DFT results

## SrGa2B2O7 (#63), O-site N (site 4 of 4), 7.14% N
HSE06 results
calculated largest eigenvalue gap in the neighborhood of the Fermi level: 2.504 eV
calculated HOMO-LUMO energy gap ΔEHL: 2.396 eV
net spin magnetisation per cell: 1 μB
largest single-site spin moment (m_max): 0.491 μB

## coloradoite (HgTe)
PBEsol results
calculated HOMO-LUMO energy gap ΔEHL: 0.000 eV

## Nb3PtS8 (#164)
rVV10 results
density of states N(E) averaged over approximately EF ± 0.4 eV: 0.628 states/eV per atom
arithmetic mean of the Voigt and Reuss shear moduli: 20.61 GPa
Hill Young's modulus EH: 52.97 GPa
C11: 99.06 GPa
C12: 32.39 GPa
C13: 22.10 GPa

## In2Ge (#225), (110) face, 9.5 Å film
PBEsol results
surface energy γ: 0.5 J/m²